DFT results

Crystal, Space group, System, Method, Defect formation energy [eV]
Bi2Sb2Te5Se, No. 1, "neutral missing antimony atom (V_Sb) (site 2 of 2), 30-atom cell, from the pure elements", SevenNet-0 (machine-learned potential), 0.81
Ta6CN2, No. 149, "neutral missing nitrogen atom (V_N) (site 2 of 2), 27-atom cell, from the pure elements", PET-OMAD-S (machine-learned potential), 3.85
TaWS3Te, No. 156, "neutral tungsten self-interstitial (W_i), 24-atom cell, from the pure elements", optB88-vdW, 1.14
Pb5CdS5Te, P1, "neutral Pb vacancy (site 5 of 5), 24-atom cell, from the pure elements", PBE, 1.77